Simulation summary

| Formula | Space group | Case | Functional | Remark | WF [eV] |
|---|---|---|---|---|---|
| CoNiAs | P-62m, hexagonal | (10-10) surface plane, 15.6 Å film | DFT (PBEsol) | - | 4.87 |
| YCu4As2 | P42/mnm | (100) surface, 11.0 Å film | DFT (PBEsol) | - | 4.66 |
| Nb2CrFe3 | P63/mmc | (10-10) surface, 4.2 Å film | r2SCAN meta-GGA | doubtful | 4.12 |
| La3BiSe2 | P-3m1, trigonal | (10-10) surface plane, 15.2 Å film | HSE06 hybrid DFT | - | 2.98 |